Simulation summary

A Ga atom (neighbours O at 1.83, 1.85 and 1.86 Å; H at 1.59 Å; nearest metal Ga at 2.87 Å; 1.59 Å from the defect) at an O vacancy holding two H (charge +2; as one H on metal and a hydroxyl; the missing O was bonded to 2 Ga and 1 Zn; nearest metals Ga at 1.7 Å, Zn at 2.0 Å, Ga at 2.5 Å, Zn at 2.9 Å and Ga at 3.1 Å) in non-crystalline Ga-Zn oxide of metal composition Ga:Zn = 2:1 was studied in r2SCAN ΔSCF (remark: not checked against measurements; a learned potential made the glass; includes a lasting rearrangement of the glass; without the cell's charged background, about 0.2 eV higher per unit of positive charge), where its Ga 2p core-level binding energy shift relative to the Ga average in the defect-free film equals -0.08 eV. Within LAK ΔSCF on r2SCAN geometries, a Ga atom (with a share of the trapped electrons; neighbours O at 1.84 and 2.07 Å; nearest metal In at 2.75 Å; 0.8 Å from the defect) at an O vacancy with one H 2.7 Å away (charge -1; as H on metal; the missing O was bonded to 1 In and 2 Ga; the metals nearest to the vacant site are Ga at 0.8 Å, In at 2.3 Å, Ga at 2.8 Å, Ga at 3.2 Å and Ga at 3.5 Å) in amorphous In-Ga oxide (In:Ga = 1:2) (remark: not checked against measurements; a learned potential made the glass; metals trap two of the electrons, and in HSE06 such forms are almost never as stable as charge +1; without the cell's charged background, about 0.2 eV higher per unit of positive charge) is found to have a Ga 2p core-level binding energy shift relative to the Ga average in the defect-free film of -0.27 eV.